DFT results

With DFT (PBEsol), we obtain for ScTa5 (space group Cmmm, No. 65) a wavenumber of the lowest-lying optical phonon at the Brillouin zone centre (negative if imaginary) of 73.31 cm-1.
Calculations on Ca2SiAl (space group Cmcm) with PET-OMAD-S (machine-learned potential) yield a ΔH_f of -0.4 eV/atom.
Calculations on Pt2CuGa (space group P4/mmm, No. 123) (fixed Pt2CuAl cell) with OFR2 yield a theoretical band-gap energy of 0.0 eV.
With DFT (PBEsol), we obtain for ErMo5 (space group P4/mmm, No. 123) a theoretical band-gap energy of 0.0 eV.
With PET-OMat-S (machine-learned potential), we obtain for Sr3PbSe4 (space group Pmmm, No. 47) a bulk elastic modulus of 39 GPa.
Calculations on YAlGe (space group Cmcm) with WC yield a density of electronic states g(E) within roughly 0.2 eV on either side of the Fermi level of 0.269 states/eV per atom.
Calculations on niobium monoxide (NbO) (space group Pm-3m, No. 221) (pressurized to 7.5 GPa) with DFT (r2SCAN) yield a density of electronic states g(E) within roughly 0.2 eV on either side of the Fermi level of 0.331 states/eV per atom, an unscreened plasma energy averaged over polarisation directions of 5.504 eV and a direction-averaged ρλ of 11.00 10⁻¹⁶ Ω m².
With DFT (r2SCAN), we obtain for Sc2HfZn6 (space group P6/mmm, No. 191) an atomic volume of 17 Å3/atom.